Calculated properties

* Ba4Zn3CdO4S4 in Cm: r2SCAN (remark: doubtful: it includes the strain energy of another functional's geometry) mixing enthalpy with respect to P63mc BaCdOS and P63mc BaZnOS 1.586 meV/atom